crystal, case, method, remark, ¹⁷O quadrupolar coupling constant C_Q [MHz]
amorphous In-Ga-Zn oxide (In:Ga:Zn = 10:1:1), "O atom (bonded to 4 In at 2.12 to 2.24 Å) (the higher in coupling of 2 such), defect-free, quenched sample 5", r2SCAN with semicore states, such values missed their lab check; a learned potential made the glass, 1.73